Simulation summary

Cu(111) (clean surface), reaction Ru(EtCp)2 → C14H17Ru* + H* (by C-H scission; Ru(EtCp)2 = bis(ethylcyclopentadienyl)ruthenium) at a full inhibitor layer of pyridine (bound by pyridine → C5H4N* + ½ H2; 4.7 per nm²), less one molecule per cell,, 1.48 nm² surface unit cell, gas-phase pressure of 10 Pa by transition-state theory on rev-vdW-DF2//r2SCAN+rVV10 (remark: not checked against measurements; an unconfirmed saddle; assumes that the H is carried off; with estimated vibrations) → log₁₀ of the net reaction rate per surface site (s⁻¹) at 150 °C, side reactions ignored -16.0, log₁₀ of the net reaction rate per surface site (s⁻¹) at 250 °C, side reactions ignored -13.1, log₁₀ of the net reaction rate per surface site (s⁻¹) at 350 °C, side reactions ignored -11.0
surface reaction CNH2_ads → NH2_ads + C_ads over Ru(0001) by rev-vdW-DF2 → TS C···N distance (bond cleavage) 2.13 Å, magnitude of the TS imaginary frequency with the slab atoms held fixed 367 cm-1, transition-state net Bader charge of the adsorbate -0.72 e, ZPVE correction to the forward barrier height -0.11 eV